{"compound": "a-InGaZnO (In:Ga:Zn = 2:1:1)", "system": "Zn atom (bonded to 4 O; 3.91 Å from the defect) at an O vacancy holding two H (charge +2; as one H on metal and a hydroxyl; the missing O was bonded to 2 In and 2 Zn; nearest metals Zn at 1.9 Å, In at 2.2 Å, In at 2.2 Å, Zn at 2.6 Å and Zn at 3.5 Å)", "method": "DFT-r2SCAN", "remark": "such values missed their lab check; a learned potential made the glass; the sign means little, as η is near 1", "⁶⁷Zn quadrupole coupling C_Q (eQV_zz/h) [MHz]": -16.7, "electric-field-gradient (EFG) asymmetry η": 0.97}
{"compound": "ZrHfO4", "space_group": "Pc, #7", "system": "Ga dopant on a Hf site (Ga_{Hf}), polar orthorhombic phase, Hf and Zr in alternate (001) planes, charge +1, spin 1, about C1 symmetry, nucleus: Ga with 5 O at 1.90 to 2.04 Å, part of the defect, 2.01 Å from the atom with the most spin", "method": "DFT-HSE06", "remark": "a lower, rearranged state exists; the isotropic part lacks core polarization", "⁶⁹Ga A-tensor eigenvalue of least magnitude [MHz]": -48.1, "intermediate-magnitude principal value of the ⁶⁹Ga hyperfine tensor [MHz]": -49.2, "gallium-69 hyperfine parameter along the principal axis of strongest coupling [MHz]": -50.6}
{"compound": "(0001)-oriented wurtzite AlN between shorted (111)-oriented platinum electrodes", "system": "sharp-interface monodomain model, 8 cation planes numbered from tail to head of P, Pt (fcc, Fm-3m) strained to the film's in-plane cell", "method": "r2SCAN+rVV10", "remark": "not checked against measurements; an electrode reconstructed", "cation–anion polar displacement along the film normal in cation plane 7 [angstrom]": 0.59, "cation–anion polar displacement along the film normal in cation plane 8 [angstrom]": 0.63}
{"compound": "adsorbed GeH4 on amorphous InGaZnO4 at an OH coverage of 6.9 groups per nm²", "system": "intact molecule, surface coverage 0.86 nm^-2", "method": "HSE06-D3//r2SCAN+rVV10", "remark": "not checked against measurements; one small patch, and a learned potential made the glass; the surface is metastable, as it has a lower form", "Ead (negative values indicate attraction to the surface) [eV]": -0.43}
{"compound": "a-HfO2/a-SiO2 interface with a nearby oxygen vacancy", "system": "5.5 Å into the amorphous HfO2 from interface 1, total charge +2, reaction: H in the O vacancy + H on a nearby anion → the vacancy + H2", "method": "HSE06 + transition-state theory with a kT/h prefactor", "remark": "one path at one site in one model; not checked against measurements", "log10 of the zero-point-energy-corrected forward reaction frequency in Hz (s⁻¹) at 125 °C": 1.0, "log10 of the zero-point-energy-corrected forward reaction frequency in Hz (s⁻¹) at 400 °C": 6.1}
{"compound": "solid Cu(hfac)2", "system": "molecular solid, P-1, 1 f.u. per primitive cell", "method": "r2SCAN-D4//rev-vdW-DF2", "remark": "the same calculation in rev-vdW-DF2 missed its lab check on differences between like compounds", "E_sub (no ZPE or thermal corrections) [kJ/mol]": 120.4, "molar sublimation enthalpy Δ_subH_m(298 K) [kJ/mol]": 114.6, "change in D4 dispersion energy on sublimation (static, gas minus crystal) [kJ/mol]": 67.5}
{"compound": "Ga6PdLa", "space_group": "P4/mmm, #123", "system": "geometry optimized at the r²SCAN level", "method": "DFT-PBEsol", "ρλ along the a axis at constant λ [×10⁻¹⁶ Ω m²]": 13.9, "ρ₀λ product along c (constant mean free path approximation) [×10⁻¹⁶ Ω m²]": 29.0, "ratio λ/⟨σ⟩ of mean free path to direction-averaged conductivity (constant λ) [×10⁻¹⁶ Ω m²]": 16.8}
{"compound": "amorphous SiOCN with 11 at.% H (Si40O40N18C10H14 model)", "system": "one CO2 molecule, at one cell's bottleneck, in a ring of 11 Si, 1 C, 3 N and 7 O atoms, centred 2.17 Å from the nearest atom of the undisturbed glass, closest contact C to H 2.32 Å", "method": "transition-state theory on r2SCAN+rVV10", "remark": "not checked against measurements; the glass is a bond-switching model; for the intact gas, which may also react with the glass; uncertain by an order of magnitude or more; a real film may be far more permeable", "decimal logarithm of the permeability P (mol m⁻¹ s⁻¹ Pa⁻¹) of that simulation cell in the dilute-gas limit at 200 °C": -15.5, "decimal logarithm of the permeability P (mol m⁻¹ s⁻¹ Pa⁻¹) of that simulation cell in the dilute-gas limit at 400 °C": -15.4}
{"compound": "the gas-phase dissociative ionization e⁻ + SiCpH2 → SiH2⁺ + Cp + 2 e⁻", "method": "r2SCAN-D4//ωB97X-D3(BJ)", "remark": "not checked against measurements", "thermodynamic threshold (T = 0 K) [eV]": 11.12}
{"compound": "gaseous BiH2", "system": "name: bismuth dihydride", "method": "ωB97X-D3(BJ)", "ω_harm (mode 1 of 3, numbered by increasing wavenumber) [cm⁻¹]": 803, "ω_harm (mode 2 of 3, numbered by increasing wavenumber) [cm⁻¹]": 1875, "ω_harm (mode 3 of 3, numbered by increasing wavenumber) [cm⁻¹]": 1879}
{"compound": "MnP-type PdSi(010) with one adsorbed H atom per cell", "system": "137 Å² surface cell", "method": "PBEsol + Boltzmann transport", "remark": "the same calculation in r2SCAN missed its lab check on pure metals", "diffuse scattering fraction 1 - p (0 for specular scattering)": 0.624, "thickness-normalized surface resistivity contribution, Δρ·t per surface, thick film, current-direction average [μΩ cm nm]": 14.58, "resistivity size-effect coefficient per surface, Δρ × t, thick-film limit, transport along [100] [μΩ cm nm]": 11.47, "resistivity size-effect coefficient per surface, Δρ × t, thick-film limit, transport along [001] [μΩ cm nm]": 17.69, "diffuse scattering cross section per defect [Å²]": 25.5, "increase in ρt over the clean surface, normalized to 1 defect per nm² [μΩ cm nm]": 5.96}
{"compound": "a-InGaZnO (In:Ga:Zn = 2:2:1)", "system": "In atom (bonded to 6 O at 2.08 to 2.26 Å), quenched structure 5, no defects", "method": "r2SCAN with semicore states", "remark": "such values missed their lab check, which had only other elements; a learned potential made the glass", "¹¹⁵In quadrupole coupling C_Q (eQV_zz/h) [MHz]": 182}
{"compound": "BHBr2/Mo(110) adsorption system", "method": "r2SCAN+rVV10//rev-vdW-DF2", "remark": "the same calculation in rev-vdW-DF2 missed its lab check; some starts fell apart, so it may be short-lived", "adsorption energy, with more negative values meaning stronger binding [eV]": -3.04, "E_f [HBr(g)/BH3(g)/H2(g) reference] [eV]": -4.59}
{"compound": "BP", "space_group": "F-43m, #216", "system": "H in an interstitial site at the coherent twin boundary with (111) twin plane, rotational twin, charge state +1", "method": "DFT-r2SCAN", "remark": "not checked against measurements", "minimum segregation energy over sites in the planar fault, for the side of the polar fault on which the defect has the lower energy, negative if bound to the fault [eV]": -0.073}
{"compound": "gaseous V(SiH3)3", "system": "name: tris(silyl)vanadium", "method": "ωB97M-V//ωB97X-D3(BJ)", "V 3d character of the excess-electron orbital in the relaxed anion [%]": 73, "Si 3p character of the excess-electron orbital in the relaxed anion [%]": 15, "H 1s character of the excess-electron orbital in the relaxed anion [%]": 5, "Si 3s character of the excess-electron orbital in the relaxed anion [%]": 4, "RMS orbital radius of the additional electron in the relaxed negative ion [angstrom]": 1.6}
{"compound": "the reaction C2H6* → C2H5* + H* on Si-terminated tetragonal WSi2(112)", "method": "optB88-vdW//rev-vdW-DF2", "remark": "not checked against measurements", "energy of reaction with all species adsorbed separately [eV]": -0.88}